DFT results

crystal; symmetry; system; theory; result; measured
TaNbO4; I41/a; -; r2SCAN meta-GGA; "rigidity modulus 96 GPa; modulus of elasticity in tension 255 GPa"; -
PrPdHg5 intermetallic; P4/mmm, No. 123; -; r2SCAN meta-GGA; atomic volume 24.2 Å³ per atom; -
ScPtSi2 (scandium platinum silicide); Pnma, No. 62; (201) slab; r2SCAN meta-GGA; surface energy 1.56 J/m²; -
HfCoGe2 (hafnium cobalt germanide); Pbam, No. 55; -; r2SCAN meta-GGA; formation energy -0.44 eV per atom; -
CaDy2Te4 (calcium dysprosium telluride); P2/m, No. 10; -; r2SCAN+rVV10; atomic volume 34.0 Å³ per atom; -
Ca2PtO4 (calcium platinum oxide); Pbam, No. 55; (111) slab; r2SCAN meta-GGA; surface energy 1.52 J/m²; -
6R-calcium digermanide; R-3m, No. 166; -; r2SCAN+rVV10; "D_calc 4.44 g/cm³; decomposition energy ΔE_d (compound minus competing phases) -44 meV atom⁻¹; cohesive energy E_c 4.02 eV per atom; density of states at the Fermi level 0.11 per eV per atom"; -
SiAs4Se8; P1, No. 1; start: r²SCAN; GW (G0W0 from r2SCAN); calculated band gap E_g 1.50 eV; -
zircon-type scandium phosphate; -; -; r2SCAN meta-GGA; "rigidity modulus 88 GPa; modulus of elasticity in tension 226 GPa"; -
Cs4IrO4 (cesium iridium oxide); C2/m, No. 12; -; HSE06 hybrid DFT; calculated band gap E_g 2.29 eV; -
rock-salt SrSe; Fm-3m; -; G0W0 with spin-orbit coupling; calculated band gap E_g 3.89 eV; band gap = 3.81 eV (NaCl type, single crystal, 2 K, indirect, X conduction band to Γ valence band)
ZnMoB4C16N16; P-3m1, No. 164; -; r2SCAN+rVV10; atomic volume 14.7 Å³ per atom; -
Zr6O (zirconium oxide); R-3, No. 148; without spin polarization; r2SCAN meta-GGA; atomic volume 20.4 Å³ per atom; -
UMoC2 (uranium molybdenum carbide); Pnma, No. 62; (212) slab; DFT (PBEsol); workfunction 3.45 eV; -
CaCo2Si2; I4/mmm; -; r2SCAN+rVV10; incompressibility 124 GPa; -
Nb4W5; I4/mmm; (301) surface; r2SCAN meta-GGA; surface energy 2.94 J/m²; -
orthorhombic InS; Pnnm; (101) surface; r2SCAN+rVV10; ionization potential 5.46 eV; -
Tm3Co2Si7 (thulium cobalt silicide); Cmmm, No. 65; -; r2SCAN meta-GGA; formation energy -0.64 eV per atom; -
petedunnite (CaZnSi2O6); C2/c, No. 15; interstitial Ag atom; r2SCAN meta-GGA; "Ag binding energy (one added atom) -3.60 eV; V(host + one Ag atom) − V(host) 52.5 Å³; change in total magnetization of the cell upon insertion of one Ag atom 0.96 μ_B"; -
Cd2TeSe; P-4m2, No. 115; -; DD-r2SCANH with spin-orbit coupling; calculated band gap E_g 1.39 eV; -
Fe4Ti2O9; P1; -; r2SCAN+U; formation energy -2.29 eV per atom; -
GaTi3N2 (gallium titanium nitride); P6_3/mmc, No. 194; (10-10) slab; r2SCAN meta-GGA; surface energy 1.69 J/m²; -
MgHf3Pt2 intermetallic; Pmc2_1, No. 26; -; r2SCAN meta-GGA; "D_calc 13.17 g/cm³; decomposition energy ΔE_d (compound minus competing phases) 28 meV atom⁻¹; cohesive energy E_c 6.18 eV per atom; density of states at the Fermi level 0.59 per eV per atom"; -
LaTaN3 (lanthanum tantalum nitride); P2_1/c, No. 14; -; G0W0 from r2SCAN (with r2SCAN's spin-orbit coupling added); "minimum vertical band gap from one-shot GW with spin-orbit coupling 1.41 eV; smallest vertical gap minus band gap by single-shot GW including spin-orbit effects 0.18 eV"; -